- otherwise H-terminated Si(110), band of the antisymmetric Ge-H stretch of GeH3 bonded to Ge (2 modes per cell) at the reacting site after the step GeH4(g) → GeH3* + H* (at two bonded surface atoms (bare Ge and bare Ge)), 1.3 nm² supercell: GGA-PBEsol (remark: not checked against measurements; the product may have lower forms; rough, from few k-points) integrated IR absorption intensity per cell, summed over both in-plane polarisations 420 km/mol
- a-SiO2 surface at a coverage of 4.1 OH/nm², band of the antisymmetric deformation of CH3 bonded to C (mixed with the scissor of CH2 bonded to two C; 2 modes per cell) at the reacting site before the step O-H* + O-Si(nPr)Cl2* → (O)2Si(nPr)Cl* + HCl (earlier: Si(nPr)Cl3 binds at O-H and loses Cl as HCl), 1.5 nm² supercell: GGA-PBEsol (remark: not checked against measurements; one small patch, and a learned potential made the glass) absolute IR intensity A per cell (E-field perpendicular to the surface) 2.5 km/mol
- p(2×2) buckled-dimer reconstruction of clean Ge(100), band of the rock of CH3 bonded to N (mixed with the antisymmetric N-C stretch of CH3 bonded to N; the 4th highest in wavenumber of 4 such; one mode per cell) at the reacting site after the step SiMe3(NMe2) → SiMe3* + NMe2*, 1.3 nm² supercell: GGA-PBEsol (remark: not checked against measurements; the product may have lower forms; rough, from few k-points) integrated IR absorption intensity per cell, summed over both in-plane polarisations 8.5 km/mol
- Ir(111)-(2×2)-O (fcc hollow, 1/4 ML), band of the C-H stretch of CH2 bonded to two C (the 2nd highest in wavenumber of 3 such; one mode per cell) at the reacting site after the step Ru(EtCp)2 → C14H17Ru* + H* (Ru(EtCp)2 dissociates at a C-H bond of an ethyl's CH3), 1.0 nm² supercell: r²SCAN+rVV10 (remark: not checked against measurements; the product may have lower forms) absolute IR intensity A per cell (E-field perpendicular to the surface) 6.2 km/mol
- bare MgO(100) surface with no adsorbates, band of the C-H stretch of CH3 bonded to N (the 2nd highest in wavenumber of 3 such; 2 modes per cell) at the reacting site after the step SiMe3(NMe2) → SiMe3* + NMe2*, 1.4 nm² supercell: rev-vdW-DF2 (remark: not checked against measurements; the product may have lower forms) absolute IR intensity A per cell (E-field perpendicular to the surface) 160 km/mol
- β-Si3N4(0001) with 6.0 NH2/nm² and 6.0 NH/nm², band of the antisymmetric N-H stretch of weakly hydrogen-bonded NH2 bonded to Hf and Si (one mode per cell) at the reacting site after the step N-Hf(NH2)(NEtMe)2* + NH3 → N-Hf(NH2)2(NEtMe)* + HNEtMe (earlier: Hf(NEtMe)4 binds at N-H and loses NEtMe as HNEtMe, then NH3 replaces the grafted group's NEtMe with NH2, releasing HNEtMe), 1.5 nm² supercell: rev-vdW-DF2 (remark: not checked against measurements; the product may have lower forms) absolute IR intensity A per cell (E-field perpendicular to the surface) 0.3 km/mol
- bare Mo(110), band of the rock of CH3 bonded to three Mo (the higher in wavenumber of 2 such; one mode per cell) at the reacting site after the step NMe2* → NMe* + CH3* (earlier: NMe2 is adsorbed alone), 1.1 nm² cell: r²SCAN+rVV10 (remark: not checked against measurements; the product may have lower forms) absolute IR intensity A per cell (E-field perpendicular to the surface) 0.0 km/mol
- a-InGaZnO4 surface at a coverage of 6.9 OH/nm², band of the umbrella of CH3 bonded to C (mixed with the wag of CH2 bonded to C and N; 2 modes per cell) at the reacting site before the step O-SiH2(NEt2)* + H2O → O-SiH2(OH)* + HNEt2 (earlier: SiH2(NEt2)2 binds at O-H and loses NEt2 as HNEt2), 1.2 nm² supercell: r²SCAN+rVV10 (remark: not checked against measurements; one small patch, and a learned potential made the glass) absolute IR intensity A per cell (E-field perpendicular to the surface) 0.7 km/mol
- α-Al2O3(0001) (hydroxylated, bridging OH: 15.3 nm⁻²), band of the O-H stretch of OH bonded to two Al (one mode per cell) at the reacting site after the step O-H* + RuCp2 → O-Ru(C5H5)* + CpH, 1.4 nm² supercell: r²SCAN+rVV10 (remark: not checked against measurements; the product may have lower forms) absolute IR intensity A per cell (E-field perpendicular to the surface) 6.8 km/mol
- bare Ru(0001), band of the rock of CH2 bonded to O and Ru (mixed with the twist of CH2 bonded to O and Ru; one mode per cell) at the reacting site after the step OMe* → H2C=O* + H* (earlier: OMe is adsorbed alone), 1.0 nm² cell: GGA-PBEsol (remark: not checked against measurements; the product may have lower forms) absolute IR intensity A per cell (E-field perpendicular to the surface) 0.0 km/mol